Relaxed structures from a DFT study of C on As's site next to Si on Al's site in AlAs (F-43m)

They can include metastable forms, forms that only their symmetry keeps from distorting, and reference structures, such as a clean host or a free molecule. Many lattices were held, and may come from another functional. Learned potentials proposed many of the starting structures, and made any amorphous part.

A supercell with the defect (31 Al, 31 As, 1 C and 1 Si atoms), relaxed in r2SCAN:
64
Lattice="0 0 11.3573 0 11.3574 0 -11.3574 0 0" pbc="T T T"
Al -5.652 0.029 0.002
Al -5.644 5.677 0.002
Al -8.548 8.491 0.002
Al -2.837 8.483 0.002
Al -2.579 3.038 0.261
Al -0.199 5.418 0.261
As -4.203 1.49 1.395
As -7.094 4.263 1.416
As -10.008 7.043 1.395
As -4.174 7.013 1.449
As -1.423 9.933 1.416
As -7.111 9.951 1.418
As -10.052 1.534 1.452
C -1.343 4.183 1.496
Si -0.238 3.077 2.602
Al -2.579 5.418 2.641
Al -8.556 0.038 2.849
Al -2.844 0.024 2.805
Al -5.657 2.844 2.835
Al -8.542 5.683 2.805
Al -5.645 8.484 2.83
Al -0.004 8.497 2.835
As -1.388 1.534 4.144
As -10.052 4.227 4.145
As -7.098 1.431 4.248
As -4.204 4.284 4.189
As -1.444 7.043 4.189
As -7.111 7.085 4.248
As -9.949 9.938 4.248
As -4.246 9.95 4.248
Al -11.348 0.038 5.64
Al -8.556 2.83 5.64
Al -5.652 5.677 5.649
Al -2.837 8.491 5.649
Al -5.678 0.001 5.677
Al -2.844 2.873 5.655
Al -0.034 5.683 5.655
Al -8.519 8.517 5.677
As -9.949 1.431 7.099
As -4.246 1.43 7.085
As -7.111 4.261 7.085
As -1.423 4.262 7.103
As -9.948 7.085 7.085
As -4.25 7.09 7.101
As -7.098 9.937 7.099
As -1.421 9.951 7.085
Al -8.519 0.001 8.519
Al -2.837 0.03 8.545
Al -0.005 2.844 8.539
Al -8.548 5.677 8.545
Al -5.675 8.514 8.522
Al -5.645 2.849 8.552
Al -2.837 5.676 8.553
Al -0.009 8.484 8.552
As -7.096 7.09 9.946
As -4.25 9.935 9.946
As -7.111 1.43 9.951
As -1.444 1.49 9.993
As -4.174 4.23 10.023
As -10.008 4.284 9.993
As -1.39 7.013 10.023
As -9.948 9.951 9.951
Al -0.034 0.024 11.353
Al -8.542 2.874 11.353

A supercell with the defect (31 Al, 31 As, 1 C and 1 Si atoms), relaxed in HSE06:
64
Lattice="0 0 11.3573 0 11.3574 0 -11.3574 0 0" pbc="T T T"
Al -5.652 0.03 0.002
Al -5.643 5.677 0.002
Al -8.548 8.491 0.002
Al -2.837 8.482 0.002
Al -2.574 3.04 0.265
Al -0.201 5.413 0.265
As -4.203 1.491 1.394
As -7.094 4.263 1.416
As -10.01 7.042 1.394
As -1.424 9.933 1.416
As -7.112 9.951 1.418
As -10.056 1.538 1.454
C -1.34 4.179 1.5
As -4.171 7.011 1.45
Si -0.235 3.074 2.605
Al -2.574 5.413 2.639
Al -8.558 0.04 2.848
Al -2.844 0.025 2.804
Al -5.657 2.844 2.835
Al -8.543 5.683 2.804
Al -5.644 8.484 2.829
Al -0.004 8.497 2.835
As -1.385 1.538 4.14
As -10.056 4.225 4.141
As -7.098 1.431 4.248
As -4.203 4.285 4.187
As -1.446 7.042 4.187
As -7.112 7.085 4.248
As -9.949 9.938 4.248
As -4.246 9.951 4.248
Al -11.348 0.04 5.639
Al -8.558 2.83 5.639
Al -5.652 5.676 5.649
Al -2.837 8.491 5.649
Al -5.678 0.001 5.677
Al -2.844 2.874 5.654
Al -0.035 5.683 5.654
Al -8.519 8.517 5.677
As -9.949 1.431 7.098
As -4.246 1.431 7.085
As -7.112 4.26 7.085
As -1.424 4.263 7.103
As -9.949 7.085 7.085
As -4.25 7.09 7.1
As -7.098 9.937 7.099
As -1.421 9.951 7.085
Al -8.519 0.001 8.519
Al -2.837 0.03 8.545
Al -0.005 2.844 8.539
Al -8.548 5.677 8.545
Al -5.675 8.514 8.522
Al -5.644 2.85 8.552
Al -2.837 5.677 8.554
Al -0.01 8.483 8.553
As -7.096 7.09 9.946
As -4.25 9.936 9.946
As -7.112 1.431 9.951
As -1.446 1.492 9.994
As -4.171 4.229 10.026
As -10.01 4.285 9.994
As -1.389 7.01 10.026
As -9.949 9.951 9.951
Al -0.035 0.025 11.353
Al -8.543 2.874 11.353

A supercell with the defect (31 Al, 31 As, 1 C and 1 Si atoms), relaxed in PBEsol:
64
Lattice="0 0 11.3573 0 11.3574 0 -11.3574 0 0" pbc="T T T"
Al -5.652 0.03 0.001
Al -5.639 5.676 0.003
Al -8.548 8.491 0.001
Al -2.837 8.478 0.003
Al -2.569 3.042 0.27
Al -0.203 5.408 0.27
As -4.202 1.495 1.389
As -7.092 4.264 1.415
As -10.013 7.041 1.389
As -1.424 9.932 1.415
As -7.112 9.951 1.418
As -10.057 1.539 1.453
C -1.34 4.179 1.499
As -4.166 7.006 1.457
Si -0.236 3.075 2.603
Al -2.569 5.408 2.637
Al -8.56 0.041 2.845
Al -2.844 0.026 2.803
Al -5.657 2.844 2.835
Al -8.544 5.683 2.803
Al -5.644 8.483 2.829
Al -0.004 8.496 2.835
As -1.386 1.539 4.14
As -10.057 4.225 4.139
As -7.099 1.431 4.247
As -4.202 4.29 4.184
As -1.451 7.041 4.184
As -7.112 7.085 4.248
As -9.949 9.938 4.247
As -4.246 9.952 4.248
Al -11.352 0.041 5.637
Al -8.559 2.834 5.637
Al -5.651 5.678 5.649
Al -2.838 8.491 5.649
Al -5.679 0.002 5.677
Al -2.844 2.876 5.653
Al -0.036 5.683 5.653
Al -8.52 8.518 5.677
As -9.949 1.431 7.098
As -4.246 1.431 7.084
As -7.111 4.261 7.085
As -1.424 4.264 7.104
As -9.949 7.085 7.084
As -4.249 7.089 7.103
As -7.098 9.938 7.099
As -1.421 9.951 7.085
Al -8.52 0.002 8.518
Al -2.838 0.03 8.545
Al -0.004 2.844 8.54
Al -8.548 5.678 8.545
Al -5.675 8.514 8.522
Al -5.643 2.85 8.553
Al -2.837 5.676 8.557
Al -0.011 8.482 8.554
As -7.094 7.089 9.947
As -4.249 9.933 9.947
As -7.112 1.431 9.951
As -1.451 1.495 9.995
As -4.166 4.221 10.03
As -10.013 4.29 9.995
As -1.382 7.005 10.031
As -9.949 9.952 9.951
Al -0.036 0.026 11.353
Al -8.544 2.876 11.353

A supercell with the defect (31 Al, 31 As, 1 C and 1 Si atoms), relaxed in RPBE:
64
Lattice="0 0 11.3573 0 11.3574 0 -11.3574 0 0" pbc="T T T"
Al -5.652 0.029 0.002
Al -5.64 5.677 0.002
Al -8.547 8.491 0.002
Al -2.837 8.479 0.002
Al -2.572 3.043 0.267
Al -0.203 5.41 0.268
As -4.202 1.494 1.388
As -7.092 4.264 1.416
As -10.012 7.042 1.388
As -7.11 9.95 1.419
As -1.424 9.932 1.416
As -10.053 1.535 1.453
C -1.343 4.182 1.497
As -4.168 7.008 1.457
Si -0.236 3.075 2.603
Al -2.572 5.411 2.636
Al -8.558 0.04 2.845
Al -2.845 0.026 2.803
Al -5.656 2.844 2.835
Al -8.544 5.684 2.804
Al -5.644 8.483 2.829
Al -0.004 8.495 2.835
As -1.386 1.535 4.144
As -10.053 4.225 4.144
As -7.098 1.431 4.247
As -4.202 4.291 4.185
As -1.452 7.042 4.185
As -7.112 7.085 4.248
As -9.949 9.938 4.247
As -4.246 9.952 4.248
Al -11.352 0.04 5.638
Al -8.558 2.834 5.639
Al -5.652 5.677 5.65
Al -2.838 8.491 5.649
Al -5.679 0.002 5.677
Al -2.845 2.875 5.653
Al -0.036 5.684 5.653
Al -8.52 8.518 5.677
As -9.949 1.431 7.098
As -4.246 1.431 7.084
As -7.111 4.26 7.086
As -1.424 4.263 7.104
As -9.949 7.085 7.085
As -4.249 7.089 7.103
As -7.098 9.938 7.098
As -1.421 9.95 7.086
Al -8.52 0.002 8.518
Al -2.838 0.029 8.545
Al -0.005 2.843 8.54
Al -8.547 5.677 8.545
Al -5.675 8.514 8.522
Al -5.644 2.85 8.553
Al -2.837 5.676 8.557
Al -0.011 8.483 8.553
As -7.094 7.089 9.947
As -4.249 9.933 9.947
As -7.112 1.431 9.951
As -1.452 1.494 9.994
As -4.169 4.222 10.028
As -10.012 4.29 9.994
As -1.382 7.006 10.03
As -9.949 9.951 9.951
Al -0.036 0.026 11.352
Al -8.543 2.875 11.352
